First-principles data

| Crystal | Case | Theory | Remark | EB(C 1s) (adsorbate-free surface E_vac = 0, calibrated to one experimental line) [eV] |
|---|---|---|---|---|
| (101) face of alpha-cristobalite SiO2 carrying 4.9 hydroxyls per square nanometre as single silanols | C atom (in a molecule with no bond to the surface; bonded to 4 C; one of 2 alike) of intact adsorbed 2,2,6,6-tetramethyl-3,5-heptanedione (enol), areal coverage of 0.61 per square nanometer | PBEsol ΔSCF on r2SCAN+rVV10 geometries | its lab check passed, but had no case like this | 291.13 |